At the transition-state theory on rev-vdW-DF2//r²SCAN+rVV10 level, the reaction [C4H9S]* + MoCl5 → Cl* + [C4H9S]MoCl4 at a full inhibitor layer of butanethiol (bound by BuSH → C4H9S* + ½ H2; 6.1 per nm²), less one molecule per cell, on bare Cu(111) (1.48 nm² cell, gas at 10 Pa) (remark: not checked against measurements; each molecule is taken to wait as the bound ion; from a constrained structure, not a true saddle; the adsorbed precursor is ionized, so this holds only at about one per cell; the top may be a constrained point on the way into the layer; with estimated vibrations) shows a log10(r<sub>net</sub> / s⁻¹) per site at 250 °C, competing reactions neglected of 4.1, a log10(r<sub>net</sub> / s⁻¹) per site at 400 °C, competing reactions neglected of 3.5 and a log10(r<sub>net</sub> / s⁻¹) per site at 550 °C, competing reactions neglected of 2.9.

According to PBEsol, nickel at the coincidence-lattice interface of iridium (111) with the titanium-terminated (111) face of TiN (areal solute density 1/1.02 nm⁻², commensurate 16:13 surface cells, θ = 13.9°, ε(TiN) = 0.8%, 0.8%) (remark: the same calculation in r2SCAN missed its lab check; an idealized interface, with no sites tried inside the TiN; the conductor would break within itself first) has a solute-induced change in the work of separation per solute atom in the Rice-Wang model, solute on the TiN side after fracture (negative = embrittling) of 0.38 eV.

At the ωB97X-D3(BJ) level, gaseous B(allyl)Cl2⁺ (doublet, cation of: (allyl)dichloroborane) shows a Hirshfeld atomic charge of B of 0.22 e, an allyl ligand charge (Hirshfeld) of 0.66 e, a Hirshfeld atomic charge of each Cl of 0.06 e, a Hirshfeld ρ<sub>s</sub>(B) of 0.08, a Hirshfeld spin population on the allyl ligand of 0.86 and an unpaired spin population on each chlorine from Hirshfeld analysis of 0.04.

At the HISS level, extra H atom at an interstitial site near the amorphous HfO<sub>2</sub>/amorphous InGa<sub>3</sub>Zn<sub>2</sub>O<sub>8</sub> interface (3.3 Å into the amorphous InGa3Zn2O8 from interface 2, bonded to 1 O at charge +1, bonded to 1 O at charge -1, Fermi level at the VBM of amorphous InGa3Zn2O8, against H2 molecules) (remark: one site in one model; includes a wider rearrangement of the stack; the H stays a proton, with its electrons on the stack's own atoms; not converged with the cell's size; not checked against measurements) shows an E<sub>form</sub>(q = -1) of 4.65 eV.

At the ωB97M-V//ωB97X-D3(BJ) level, the gas-phase dissociation PhEt → Ph + C2H5 (parent molecule: ethylbenzene) (remark: not checked against measurements) shows a bond strength (BDE, 0 K) of 4.35 eV.

At the harmonic transition-state theory on r²SCAN+rVV10//rev-vdW-DF2 level, the reaction Ta((CH3)3CN)(N(CH3)2)2(NH3)* → Ta((CH3)3CN)(N(CH3)2)2(NH2)* + H* on N-terminated ε-TaN(10-11) (remark: the same calculation in rev-vdW-DF2 missed its lab check on barriers) shows a log10(k<sub>1</sub>/s⁻¹), forward step, T = 200 °C of 5.7, a log10(k<sub>1</sub>/s⁻¹), forward step, T = 300 °C of 6.9, a log10(k<sub>1</sub>/s⁻¹), forward step, T = 400 °C of 7.7 and a log10(k<sub>rev</sub>/s⁻¹) at 300 °C, per site at unit coverages of -3.4.

According to r²SCAN+rVV10, P42/nmc tetragonal HfO<sub>2</sub> containing 6.25% aluminum and 6.25% niobium on the metal sites (epitaxially strained to the (001) plane of the polar phase at +2% biaxial strain, in its own lowest-energy orientation, single Hf<sub>28</sub>Al<sub>2</sub>Nb<sub>2</sub>O<sub>64</sub> SQS) (remark: the tetragonal cell is distorted, and is tetragonal only on average) has an ECN(Al) of 4.0, a mean bond length at Al sites of 1.803 Å, an ECN(Hf) of 6.1, a mean bond length at Hf sites of 2.112 Å, an ECN(Nb) of 5.5 and a mean bond length at Nb sites of 1.993 Å.

According to PBEsol, monoclinic gallium(III) oxide (C2/m) (β-gallia-type structure, axes b < c < a, β = 104°, in hydrostatic tension) (remark: past the peak, where the crystal may have given way; past the first instability in r2SCAN) has a hydrostatic tensile stress at a mean linear strain of 5% of 5.06 GPa.

According to harmonic transition-state theory on optB88-vdW//rev-vdW-DF2, the reaction Ni(dmap)* → Ni* + dmap* on Ni/Si-terminated NiSi(111) (dmap: 1-dimethylamino-2-propoxide) (remark: the same calculation in rev-vdW-DF2 missed its lab check on barriers) has a log10(k<sub>1</sub>/s⁻¹), forward step, T = 200 °C of 1.9, a log10(k<sub>1</sub>/s⁻¹), forward step, T = 300 °C of 3.9, a log10(k<sub>1</sub>/s⁻¹), forward step, T = 400 °C of 5.3 and a log10(k<sub>rev</sub>/s⁻¹) at 300 °C, per site at unit coverages of 6.9.

At the r²SCAN+rVV10 level, SiMe4 adsorbed on bare rutile TiO2(110) (coverage 0.87 per nm², intact) shows a substrate deformation energy E<sub>def</sub>,sub of 0.07 eV, a deformation energy of the adsorbate of 0.06 eV, an interaction energy between the deformed adsorbate and the deformed surface of -0.94 eV and a dispersion component of the adsorption energy from the nonlocal correlation functional of -0.42 eV.

At the transition-state theory on optB88-vdW//r²SCAN+rVV10 level, tricarbonyl(trimethylenemethane)ruthenium adsorbed on a full inhibitor layer of acetylacetone (enol) (bound by Hacac → C5H7O2* + ½ H2; 2.5 per nm²) on clean ruthenium (0001) surface (surface cell area 1.57 nm², p = 10 Pa) (remark: not checked against measurements; with estimated vibrations) shows a log10 of the fractional coverage of physisorbed or chemisorbed intact molecules in equilibrium with the gas at 250 °C, not counting reactions of -7.8.

At the r2SCAN level, an O atom (bonded to 3 In; 3.41 Å from the defect) at an O vacancy (charge +2; the missing O was bonded to 3 In and 1 Ga; nearest metals Ga at 2.1 Å, In at 2.2 Å, In at 2.6 Å, In at 2.6 Å and Ga at 3.3 Å) in amorphous In-Ga oxide (In:Ga = 2:1) (remark: such values missed their lab check; a learned potential made the glass) shows a ¹⁷O quadrupolar coupling constant C_Q of 5.42 MHz and an EFG tensor asymmetry of 0.51.

At the HISS level, interstitial Rh in 4H-SiC (P63mc) (net spin 1 μB at charge +2 and 2 μB at charge +1) (remark: the spin is unsure; the carrier changes its orbital on the way; from an extrapolated curve; such barriers missed their lab check, and real ones can be far lower) shows a hole capture barrier E<sub>b</sub> (classical, CCD, initial charge state q = +1) of 0.31 eV.

According to HSE06, O_i defect in amorphous In-Ga-Zn oxide, cation ratio In:Ga:Zn = 5:1:6 (Fermi energy at E<sub>C</sub>, chemical potential set by ½O<sub>2</sub>) (remark: a learned potential made the glass; not checked against measurements, and a related check on crystals missed) has a SD of E<sub>form</sub> over sites (charge state 0) of 0.29 eV and a SD of E<sub>form</sub> over sites (charge state -2) of 0.33 eV.

At the rev-vdW-DF2 level, Mo(C<sub>6</sub>H<sub>6</sub>)(CO)<sub>2</sub>* on Mo(110) shows an adsorbate net charge from Bader charge analysis of -1.94 e, a ΔWF on adsorption, 1.75 nm² per adsorbate of -0.66 eV and a highest harmonic vibrational frequency of the adsorbate of 3120 cm^-1.

According to HSE06, a C-for-O substitution neighboring H in an interstitial position in alpha-quartz silicon dioxide (charge 0, spin 1/2, about C1 symmetry, nucleus: O with 2 Si at 1.61 to 1.62 Å, 2.85 Å from the atom with the most spin) has a ¹⁷O A-tensor eigenvalue of smallest magnitude of 0.66 MHz, an oxygen-17 hyperfine interaction tensor eigenvalue with the middle absolute value of 0.70 MHz, a ¹⁷O principal hyperfine coupling constant (largest in magnitude) of -9.91 MHz and a core-polarisation term of the isotropic ¹⁷O HFCC of 2.67 MHz.

According to HSE06, a Ti-for-In substitution in ZB indium(III) phosphide (each chemical potential set to the energy per atom of the pure element) (remark: a hybrid suits this metal reservoir poorly; not checked against measurements) has a formation energy for E<sub>F</sub> in the middle of the band gap of -0.39 eV, a thermodynamically stable charge state at E<sub>F</sub> = E<sub>VBM</sub> + E<sub>g</sub>/2 of 0.00 e, an energy of formation for net charge +1 with the electron chemical potential at the VBM of -0.96 eV and an energy of formation for net charge 0 with the electron chemical potential at the VBM of -0.39 eV.

At the r2SCAN level, an O atom (bonded to 1 In and 2 Ga; 3.74 Å from the defect) at interstitial H (charge -1; as H on metal; nearest metals Ga at 1.8 Å, In at 1.9 Å, Ga at 2.8 Å, In at 3.1 Å and In at 3.3 Å) in amorphous mixed oxide of indium, gallium and zinc in the atomic proportions 2:2:1 (remark: not checked against measurements; a learned potential made the glass; usually not the lowest form at this charge; without the cell's charged background, about 0.2 eV higher per unit of positive charge; with the core hole its sign may differ) shows an O 1s BE shift (initial state only) vs. mean O BE of the defect-free film of -0.05 eV and a ΔE<sub>B</sub>(O 1s, initial state) with respect to the same site in the defect-free cell of -0.31 eV.

At the LAK ΔSCF on r²SCAN geometries level, a Zn atom (neighbours O at 1.95, 2.00 and 2.03 Å; H at 1.69 Å; nearest metal In at 2.85 Å; 1.69 Å from the defect) at interstitial H (charge -1; as H on metal; nearest metals Zn at 1.7 Å, In at 1.9 Å, Ga at 2.9 Å, Zn at 3.4 Å and Zn at 3.5 Å) in amorphous mixed oxide of indium, gallium and zinc in the atomic proportions 1:1:2 (remark: not checked against measurements; a learned potential made the glass; usually not the lowest form at this charge; without the cell's charged background, about 0.2 eV higher per unit of positive charge) shows a XPS chemical shift ΔE<sub>b</sub> of the Zn 2p level relative to its mean in the defect-free film of 0.36 eV.

At the r²SCAN-D4/SMD//B3LYP-D4 with no outer waters level, the aqueous conversion of [Cu(C2H3O2)2]⁻ (linear, singlet, ligand bound by 2 carboxyl O) to [Cu(C2H3O2)2(H2O)]⁻ (T-shaped, singlet, ligand bound by 2 carboxyl O) (balanced by liquid water; ligand, in any protonation state: acetate) (remark: not checked against measurements) shows a ΔG° at 25 °C of 20.5 kJ/mol.

According to DD-PBE0 on HSE06 geometries, interstitial C in wurtzite AlN (P63mc) (charge +1, spin 1/2, about Cs symmetry, nucleus: Al with 4 N at 1.85 to 1.91 Å, 1.91 Å from the atom with the most spin) has a quadrupole coupling constant C<sub>Q</sub>(²⁷Al) of 16.8 MHz and a N↑ − N↓ in the atom's Voronoi cell of 0.010 electrons.

At the r²SCAN on r²SCAN+rVV10 geometries level, a surface O atom (bonded to H and 2 Al; donating an H bond to O; 2.5 Å below the adsorbate-free surface's top heavy atom) beside reacted AlMe3 (split into C2H6Al (on O) and CH3 (on Al)) on amorphous Al<sub>2</sub>O<sub>3</sub> with 7.2 OH groups/nm² (0.90 nm⁻² coverage) (remark: one small patch, and a learned potential made the glass; the surface is metastable, as it has a lower form; other products may be lower) shows an O Bader charge (ground state) of -1.56 e and a Bader atomic charge q(O) in the core-hole final state, hole charge counted of -0.92 e.

According to B3LYP-D4/C-PCM with no outer waters, aqueous [Al(NH2OH)(H2O)5]³⁺ (octahedral, singlet, ligand bound by 1 O on N, protonated at amine N; ligand, in any protonation state: hydroxylamine) has an internuclear distance between the most positively charged H and the O bonded to it of 0.973 Å, a zero-point energy of 452.4 kJ/mol and a coordination number of aluminum of 6.

At the B2GP-PLYP-D3(BJ)//ωB97X-D3(BJ) level, the gas-phase ion-pair formation e⁻ + CuF(dmap) → Cu(dmap)⁺ + F⁻ + e⁻ (dmap: 1-dimethylamino-2-propoxo) (remark: not checked against measurements) shows a thermochemical threshold at 0 K of 8.20 eV.

According to scalar-relativistic r²SCAN, a single gas-phase pair of neutral Cr and Sr atoms (classical trajectories on the repulsive branch of the lowest potential curve found, at the stated c.m. energy) (remark: not checked against measurements) has a transport cross section at 100 eV of 3.91 Å², a transport cross section at 300 eV of 2.42 Å², a transport cross section at 1000 eV of 1.31 Å² and a transport cross section at 3000 eV of 0.651 Å².

At the RPBE-D3//r²SCAN+rVV10 level, NF3 adsorbed on amorphous HfO2 with 6.7 OH per nm² (coverage 0.84 per nm², intact) (remark: not checked against measurements; one small patch, and a learned potential made the glass) shows an E<sub>slab</sub>+ads − E<sub>slab</sub> − E<sub>ads</sub>,free of -0.20 eV.

According to PBE0-D3(BJ), the gas-phase reaction InMe2(vinyl) → InHMe2 + C2H2 has an absolute value of the TS imaginary frequency of 849 cm^-1, a breaking C-H bond length in the transition state of 1.813 Å, a breaking In-C bond length in the transition state of 2.409 Å and a forming In-H bond length in the transition state of 1.845 Å.

At the r2SCAN level, an O atom (bonded to 4 Zn; 3.62 Å from the defect) at an O vacancy holding two H (charge +2; as one H on metal and a hydroxyl; the missing O was bonded to 2 Ga and 1 Zn; nearest metals Ga at 1.8 Å, Zn at 1.9 Å, Ga at 2.0 Å, Ga at 3.2 Å and Ga at 3.4 Å) in amorphous mixed oxide of indium, gallium and zinc in the atomic proportions 1:1:4 (remark: not checked against measurements; a learned potential made the glass; without the cell's charged background, about 0.2 eV higher per unit of positive charge; with the core hole its sign may differ) shows an O 1s BE shift (initial state only) vs. mean O BE of the defect-free film of 0.18 eV and a ΔE<sub>B</sub>(O 1s, initial state) with respect to the same site in the defect-free cell of 0.05 eV.

At the r²SCAN ΔSCF level, a F-for-O substitution neighboring a Zn monovacancy in wurtzite zinc(II) oxide (charge -1, atom: O with 3 Zn at 1.88 to 1.89 Å, 2.1 Å from the defect) (remark: such values missed their lab check) shows an O 1s core-level shift relative to the perfect crystal of -1.49 eV, an O 1s initial-state CLS vs. defect-free bulk of -1.55 eV and a ΔE<sub>B</sub>(O 1s) due to final-state effects (vs. the pristine host) of 0.06 eV.

At the PBE0-D3(BJ)//ωB97X-D3(BJ) level, the reaction Te(NH<sub>2</sub>)<sub>2</sub>(g) + e⁻ → Te(NH<sub>2</sub>)(g) + NH<sub>2</sub>⁻(g) (remark: not checked against measurements) shows a thermochemical threshold at 0 K of 1.70 eV.

According to r²SCAN+rVV10, a pseudomorphic Nb film on Re(0001) (remark: this method missed its lab check on wetting) has an energy change per atom on transferring metal from its unstrained bulk to monolayer 1 (negative when it wets) of 0.06 eV, a ΔE per atom for adding monolayer 2 from unstrained bulk metal of 0.28 eV, a ΔE per atom for adding monolayer 3 from unstrained bulk metal of 0.27 eV, a Δγ for the first monolayer, bulk-metal reference of 0.15 J m⁻², a first-layer binding energy per atom with respect to isolated gas-phase atoms (positive if bound) of 6.70 eV and an energy per film atom to move the first monolayer from on top of the substrate to just below its top layer of 0.38 eV.

At the PBEsol + Landauer transport level, interstitial C at the 31° (-5 -3 4)/(-3 2 1) asymmetric grain boundary in θ-CuAl<sub>2</sub> (95 sites prescreened with a machine-learned potential, this one at rank 13 from the most stable, 0.91 solute atoms per square nanometre) (remark: the same calculation in r2SCAN missed its lab check on pure metals' clean boundaries) shows a ΔRA relative to the clean boundary of 0.070 fΩ m², an areal resistance of 1.00 fΩ m², a mean electron reflectivity seen from the (-5 -3 4) grain of 50.3 %, a mean electron reflectivity seen from the (-3 2 1) grain of 48.7 % and a Landauer conductance per unit area of 0.4943 ×10¹⁵ S/m².